* Si (Fd3̄m, cubic), ordered alloy with Sn substituting for 1 of 32 Si atoms, neutral Si31Sn cell of symmetry I-43m: RPBE lattice constant a_avg expressed for the parent unit cell 5.533 Å